DFT results

* tetragonal MnIn (P4/mmm): HISS N(E) within ~0.4 eV of E_F 0.283 states/eV per atom, spin polarization ratio near the Fermi energy 4.85 %, highest spin moment of any atom 4.587 μB
* Pt2Cu3Al2 (R3m), neutral Al vacancy (next to 6 Al and 6 Cu), 28-atom cell: r²SCAN+D3(BJ)-ATM N(E) within ~0.4 eV of E_F 0.391 states/eV per atom
* hexagonal La3Co3Sb (P63/m): DFT-PBEsol N(E) within ~0.4 eV of E_F 1.246 states/eV per atom, spin polarization ratio near the Fermi energy -41.39 %, highest spin moment of any atom 0.910 μB
* NbVMo2B4 (Amm2), Ga substituting for B (site 1 of 3), 1 in 12: DFT-r2SCAN N(E) within ~0.4 eV of E_F 0.419 states/eV per atom
* Nb4Cr4CN3 (Amm2), O substituting for N (site 2 of 2), 1 in 6: DFT-HSE06 N(E) within ~0.4 eV of E_F 0.261 states/eV per atom
* tetragonal Ca4Sn2N (I41/amd): HSE12s N(E) within ~0.4 eV of E_F 0.402 states/eV per atom
* triclinic Ca5Pd2 (P-1), Ca-site Ti (4-fold site), 1 in 20: r²SCAN+rVV10+SOC N(E) within ~0.4 eV of E_F 0.708 states/eV per atom
* tetragonal Ru4Ni3PtAl8 (I4/mmm): DFT-r2SCAN N(E) within ~0.4 eV of E_F 0.229 states/eV per atom, energy relative to the composition-weighted average of RuPtAl2 and RuNiAl2 in their P4/mmm forms -1.244 meV atom⁻¹
* tetragonal CaCu6Si2 (P4/mmm), neutral antisite Si on the Cu sublattice (6-fold site), 36-atom cell: HSE03 N(E) within ~0.4 eV of E_F 0.245 states/eV per atom
* tetragonal HfNb2Mo3 (P4/mmm): r²SCAN-L N(E) within ~0.4 eV of E_F 1.086 states/eV per atom
* orthorhombic TaW5Mo2 (Pbam): r²SCAN+D3(BJ)-ATM N(E) within ~0.4 eV of E_F 0.416 states/eV per atom
* tetragonal Sc3ZrSb2 (P-4m2), neutral Zr self-interstitial, 24-atom cell: vdW-DF3-opt2 (remark: doubtful: a label or description may not fit the structure that was computed) N(E) within ~0.4 eV of E_F 0.938 states/eV per atom